Q: What does r²SCAN give for an H atom (of a hydroxyl; nearest O at 1.003 and 1.67 Å; its O has Ga at 1.93 Å (which has 4 O), In at 2.28 Å (7 O)) at interstitial H (charge -1; as a hydroxyl; nearest metals Ga at 2.4 Å, In at 2.6 Å, Ga at 2.7 Å, Ga at 2.8 Å and Ga at 3.1 Å) in amorphous In-Ga oxide (In:Ga = 1:2) (remark: such values missed their lab check, which had only other elements; a learned potential made the glass; metals trap two of the electrons, and in HSE06 such forms are almost never as stable as charge +1; includes a lasting rearrangement of the glass)?
A: The C_Q (e²qQ/h) of ²H is 0.186 MHz and the quadrupolar asymmetry parameter η_Q is 0.05.

Q: What does LAK on r²SCAN geometries give for an H atom (of a hydroxyl; nearest O at 1.004 and 1.68 Å; its O has Zn at 1.94 Å (which has 5 O), In at 2.05 Å (6 O), In at 2.52 Å (6 O)) at interstitial H (charge -1; as a hydroxyl; nearest metals Ga at 2.3 Å, Zn at 2.5 Å, In at 2.6 Å, Ga at 3.1 Å and In at 3.1 Å) in amorphous In-Ga-Zn oxide (In:Ga:Zn = 2:3:1) (remark: such values missed their lab check, which had only other elements; a learned potential made the glass; metals trap two of the electrons, and in HSE06 such forms are almost never as stable as charge +1; includes a lasting rearrangement of the glass)?
A: The C_Q (e²qQ/h) of ²H is 0.177 MHz and the quadrupolar asymmetry parameter η_Q is 0.05.

Task: estimate the HSE06 on r²SCAN geometries result for an H atom (of a hydroxyl; nearest O at 1.027 and 1.59 Å; its O has Ga at 1.91 Å (which has 4 O), Zn at 2.03 Å (4 O), Zn at 2.12 Å (4 O)) at interstitial H (charge -1; as a hydroxyl; nearest metals Zn at 2.5 Å, Ga at 2.5 Å, Zn at 2.5 Å, Ga at 2.6 Å and Ga at 3.0 Å) in amorphous gallium-zinc oxide (1:1 Ga:Zn) (remark: such values missed their lab check, which had only other elements; a learned potential made the glass; metals trap two of the electrons; includes a lasting rearrangement of the glass).
Answer: C_Q (e²qQ/h) of ²H 0.140 MHz and quadrupolar asymmetry parameter η_Q 0.03

Task: estimate the r²SCAN result for an H atom (neighbours Ga at 1.68 Å (which has 3 O), Ga at 1.68 Å (3 O); nearest O at 2.68 and 2.70 Å; H at 2.23 Å) at an O vacancy holding two H (charge 0; as two H on metals; the missing O was bonded to 3 Ga; nearest metals Ga at 1.9 Å, Ga at 2.0 Å, Ga at 2.1 Å, Ga at 3.7 Å and Ga at 3.9 Å) in amorphous indium-gallium oxide (1:5 In:Ga) (remark: such values missed their lab check, which had only other elements; a learned potential made the glass).
Answer: C_Q (e²qQ/h) of ²H 0.086 MHz and quadrupolar asymmetry parameter η_Q 0.25

Task: estimate the r²SCAN result for an H atom (of a hydroxyl; nearest O at 0.966 and 2.12 Å; its O has In at 2.12 Å (which has 6 O), In at 2.12 Å (6 O)) at interstitial H (charge +1; as a hydroxyl; nearest metals In at 2.5 Å, In at 2.5 Å, Ga at 2.5 Å, Ga at 2.5 Å and In at 2.9 Å) in amorphous In-Ga-Zn-O (In:Ga:Zn = 2:1:1) (remark: such values missed their lab check, which had only other elements; a learned potential made the glass).
Answer: C_Q (e²qQ/h) of ²H 0.294 MHz and quadrupolar asymmetry parameter η_Q 0.03

Q: What does LAK on r²SCAN geometries give for an H atom (of a hydroxyl; nearest O at 0.986 and 2.05 Å; its O has Ga at 1.97 Å (which has 4 O), In at 2.34 Å (5 O), In at 2.64 Å (6 O)) at an O vacancy holding two H (charge +2; as one H on metal and a hydroxyl; the missing O was bonded to 2 In and 2 Ga; nearest metals Ga at 1.8 Å, In at 2.4 Å, Ga at 2.4 Å, In at 2.4 Å and Ga at 3.4 Å) in amorphous In-Ga oxide (In:Ga = 3:1) (remark: such values missed their lab check, which had only other elements; a learned potential made the glass)?
A: The C_Q (e²qQ/h) of ²H is 0.236 MHz and the quadrupolar asymmetry parameter η_Q is 0.06.